formula  space group  theory  remark  formation energy [eV/atom]
ZnSiF6  R-3  r2SCAN+D4+SOC  -  -3.14
LaRbSe₂  P3̄m1  LDA  doubtful: it includes the strain energy of another functional's geometry  -1.73
Ca₂SiGeO₆  Fm3̄m  TM  -  -2.68
Al₂GaBSb₄  Pm  SevenNet-l3i5 (machine-learned potential)  -  0.05
Pt₂ZrS₂Se₄  C2/m  HSE06  doubtful: it includes the strain energy of another functional's geometry  -0.77
GaCu₄Fe₃  P4/mmm  optB88-vdW  doubtful: it includes the strain energy of another functional's geometry  0.09
SnPdSb₂  Cmmm  PBEsol  -  -0.19
Al₅IrRh₄  P4/mmm  rev-vdW-DF2  doubtful: it includes the strain energy of another functional's geometry  -1.02
Au₄Pd₆LaSr  Immm  r2SCAN  -  -0.60
TaSi₄C₅  Cm  LDA  doubtful: it includes the strain energy of another functional's geometry  0.59
MgLu2SiO6  I4/m  LAK  doubtful: it includes the strain energy of another functional's geometry  -3.34
Bi₂Ru₂ZrHf  P4̄m2  LDA  doubtful: it includes the strain energy of another functional's geometry  -0.20
AlGa₂N₂P  P3m1  HSE06  -  -0.53
Zr₂InScC₄  Cmmm  MACE-MPA-0 (machine-learned potential)  -  -0.10
HgK₂Se  Fm3̄m  vdW-DF2  -  -1.05
In₂TiY₂  Immm  LAK  doubtful: it includes the strain energy of another functional's geometry  -0.36
LuRb₃Br₆  R3̄  MS1  -  -1.99
Cu₂BaO₂  I4₁/amd  r2SCAN+rVV10  -  -1.52
Si₂CGe  R3m  PET-OMAD-S (machine-learned potential)  -  0.27
Al₄Co₄TiTa  Cmmm  LDA  doubtful: it includes the strain energy of another functional's geometry  -0.30
RbHBrI  Pm  MS0  -  -1.01
ZnSr₂BaSi₂O₈  P3̄m1  r2SCAN+rVV10  -  -3.10
AuNa₄RbP₂  R3̄m  PBEsol  -  -0.40
W₃Si₄  I4/mmm  HSE06  -  -0.31